Computed values

[r2SCAN+rVV10] tetragonal MgIn2Te (space group P4/mmm, no. 123): formation enthalpy = -0.41 eV/atom
[DFT (r2SCAN)] Bi2ZnPdO6 (space group P21/c): formation enthalpy = -1.11 eV/atom
[DFT (r2SCAN)] tetragonal Ta2ReTc (space group P4/mmm, no. 123): formation enthalpy = -0.54 eV/atom
[DFT (r2SCAN)] cubic LiRhAlSi (space group F-43m, no. 216): formation enthalpy = -0.64 eV/atom
[DFT (r2SCAN)] tetragonal Li2PtSi (space group P4/nmm, no. 129): formation enthalpy = -0.57 eV/atom
[r2SCAN+D4] SbBr3 (space group Pnma): formation enthalpy = -0.67 eV/atom [measured: SbBr3 (phase not stated): formation enthalpy = -59.9 kcal/mol (298 K)]
[DFT (r2SCAN)] orthorhombic PtBeSi (space group Pnma, no. 62): formation enthalpy = -0.42 eV/atom
[DFT (r2SCAN)] tetragonal Li2AgGa3 (space group I41/amd, no. 141): formation enthalpy = -0.20 eV/atom